TiSe2(0001) deposited on NaO(10-10), coincidence cell 2 by r²SCAN+rVV10 => minimum distance across the interface d_min 2.89 angstrom, interfacial dipole 2.24 eV
Ge(110) deposited on La2Zr2O7(110) by r²SCAN+rVV10 => work of interfacial separation 0.927 J/m^2, minimum distance across the interface d_min 1.89 angstrom, interfacial dipole 1.61 eV
I4/mmm In(001) on F-43m ScPtSb(110) by r²SCAN+rVV10 (remark: this method failed a lab check: work of separation) => work of interfacial separation 1.39 J/m^2
PtTe2(0001) deposited on Au(111), coincidence cell 2 by r²SCAN+rVV10 => work of interfacial separation 1.07 J/m^2, minimum distance across the interface d_min 2.71 angstrom, contact potential V_c -0.772 eV
C2/c SrAl4O7(110) on R-3m Ba2NF(01-12) by r²SCAN+rVV10 => work of interfacial separation 1.39 J/m^2, minimum distance across the interface d_min 1.72 angstrom, interfacial dipole 1.07 eV
hexagonal C(0001) deposited on XeF3(010), coincidence cell 2 by r²SCAN+rVV10 (remark: this method failed a lab check: work of separation) => work of interfacial separation 0.242 J/m^2
Sn(100)/baddeleyite-type HfO2(111) stack by r²SCAN+rVV10 (remark: this method failed a lab check: a work of adhesion's change between two substrates) => work of separation (WoS) 0.500 J/m^2, work of adhesion W_ad (at most 2γ_metal) 0.499 J/m^2, contact angle (CA) 99.2 deg
Os/GaAs(001) Schottky junction by r²SCAN => interfacial energy per unit area (γ_int) 2.04 J/m^2
LaGaO3(001)/AlP(110) by r²SCAN+rVV10 with HSE06 band edges => valence band step from AlP to LaGaO3 -3.07 eV, conduction band step from AlP to LaGaO3 0.167 eV
Cd0.4375Mg0.5625S0.25Te0.75/ZnTe heterostructure on ZnTe(001) by HSE06 + spin-orbit coupling => conduction band step from Cd0.4375Mg0.5625S0.25Te0.75 to ZnTe 0.529 eV, valence band step from ZnTe to Cd0.4375Mg0.5625S0.25Te0.75 -0.386 eV, computed bandgap of Cd0.4375Mg0.5625S0.25Te0.75 1.85 eV, computed bandgap of ZnTe 1.99 eV
CsCuO(100) deposited on SrO(100) by r²SCAN+rVV10 => work of interfacial separation 0.491 J/m^2, minimum distance across the interface d_min 2.76 angstrom, interfacial dipole -0.596 eV
In0.625Ga0.375As/Al0.3125Ga0.6875As heterostructure on In0.375Al0.625As(001) by HSE06 + spin-orbit coupling => conduction band step from In0.625Ga0.375As to Al0.3125Ga0.6875As 0.593 eV, valence band step from Al0.3125Ga0.6875As to In0.625Ga0.375As 0.127 eV, computed bandgap of In0.625Ga0.375As 0.557 eV, computed bandgap of Al0.3125Ga0.6875As 1.28 eV
film of InBi(102) on Si2N2O(100) by r²SCAN+rVV10 with HSE06 band edges (remark: this method failed a lab check: a barrier's change between two metals on one substrate) => n-SBH 3.93 eV, p-SBH 2.72 eV
Cu/Re interface by r²SCAN => specific interface energy σ_int 1.16 J/m^2, ideal work of adhesion 3.17 J/m^2
CdZnTe2(100) [zincblende (110)] deposited on CsH(100), coincidence cell 4 by r²SCAN+rVV10 => work of interfacial separation 0.496 J/m^2, minimum distance across the interface d_min 1.59 angstrom, interfacial dipole 1.55 eV
cubic C(110) deposited on HfSe3(10-1), coincidence cell 4 by r²SCAN+rVV10 => minimum distance across the interface d_min 2.04 angstrom